At the r2SCAN on r2SCAN+rVV10 geometries level, the reaction Si-O + HBr → Si-Br + H-O of one molecule with one Si-O bond in amorphous SiO$_{2}$ structure of typical density obtained via bond-switching moves (at one 1.6 Å bond picked as typical, with the attacked Si bonded to 4 O, and the leaving O to 2 Si at an angle of 155° to the bond) (remark: barely checked against measurements; the glass is a bond-switching model; probably about 0.2 eV too low, to judge by coupled cluster on molecules; the attacked bond doesn't fully break) shows a barrier height ΔE‡ relative to the infinitely separated molecule and glass of 2.21 eV and a barrier height from the molecule's lowest-energy configuration adjacent to the bond of 1.42 eV.

At the rev-vdW-DF2 on r2SCAN+rVV10 geometries level, the reaction Si-O + NH3 → Si-NH2 + H-O of one molecule with one Si-O bond in CaMgSi$_{2}$O$_{6}$ in the amorphous state (at one 1.7 Å bond picked for a low transition state, with the attacked Si bonded to 5 O, and the leaving O to 2 Si at an angle of 126° to the bond) (remark: barely checked against measurements; a learned potential made the glass; other bonds change too; probably about 0.2 eV too low, to judge by coupled cluster on molecules; the search is unsure in glasses with a metal) shows a barrier height ΔE‡ relative to the infinitely separated molecule and glass of 1.15 eV.

At the r2SCAN+rVV10 level, the reaction As-As + HF → As-F + H-As of one molecule with one As-As bond in amorphous As2Se3 (at one 2.57 Å bond picked for a low product, with the attacked As bonded to 2 Se and 1 As, and the leaving As to 2 Se and 1 As at angles of 97° and 98° to the bond) (remark: barely checked against measurements; a learned potential made the glass; other bonds change too; probably about 0.2 eV too low, to judge by coupled cluster on molecules; a higher saddle may lie on the way) shows a barrier height ΔE‡ relative to the infinitely separated molecule and glass of 1.46 eV and a barrier height from the molecule's lowest-energy configuration adjacent to the bond of 1.79 eV.

According to rev-vdW-DF2 on r2SCAN+rVV10 geometries, the reaction La-O + H2 → La-H + H-O of one molecule with one La-O bond in amorphous La2Si2O7 (at one 2.43 Å bond picked as typical, with the attacked La bonded to 8 O, and the leaving O to 1 Si and 2 La at angles of 108° and 157° to the bond) (remark: barely checked against measurements; a learned potential made the glass; other bonds change too; probably about 0.2 eV too low, to judge by coupled cluster on molecules; the search is unsure in glasses with a metal; the attacked bond doesn't fully break) has a barrier height ΔE‡ relative to the infinitely separated molecule and glass of 1.83 eV.

According to rev-vdW-DF2 on r2SCAN+rVV10 geometries, the reaction Si-C + H2S → Si-SH + H-C of one molecule with one Si-C bond in amorphous silicon oxycarbide with 9% C and no H (modelled as Si42C10O64) (at one 2.05 Å bond picked for a low transition state, with the attacked Si bonded to 2 O and 2 C, and the leaving C to 4 Si at angles of 100°, 101° and 113° to the bond) (remark: barely checked against measurements; the glass is a bond-switching model; probably about 0.2 eV too low, to judge by coupled cluster on molecules) has a barrier height ΔE‡ relative to the infinitely separated molecule and glass of 1.46 eV and a barrier height from the molecule's lowest-energy configuration adjacent to the bond of 1.91 eV.

According to r2SCAN+rVV10, the ligand transfer O* + MoF6 → O-MoF5* + F*, which hands F to a top Al atom (originally bonded to 3 O) on clean amorphous Al$_{2}$O$_{3}$ surface (1.11 nm² cell) (remark: not checked against measurements; a higher saddle may lie on the way; one patch of a glass that a learned potential made) has an E$_{TS}$ − E$_{separated}$ reactants of -2.47 eV and an activation barrier in the reverse direction of 0.10 eV.

According to r2SCAN on r2SCAN+rVV10 geometries, the reaction Si-O + H2S → Si-SH + H-O of one molecule with one Si-O bond in methyl-terminated OSG (SiCOH) with Me/Si = 1.0 (Si$_{22}$C$_{22}$O$_{33}$H$_{66}$ cell) (lowest found in a search over such bonds) (remark: barely checked against measurements; the glass is a bond-switching model; probably about 0.2 eV too low, to judge by coupled cluster on molecules) has a barrier height ΔE‡ relative to the infinitely separated molecule and glass of 1.60 eV.

At the rev-vdW-DF2//r2SCAN+rVV10 level, the reaction CoCp(CO)2 → Co(C5H5)(CO)* + CO* (dissociative adsorption) on bare TiN(100) (1.16 nm² cell) (remark: r2SCAN+rVV10 missed its lab check on barriers) shows an E$_{TS}$ − E(separated reactants) of -0.68 eV and a ΔE‡_rev of 0.01 eV.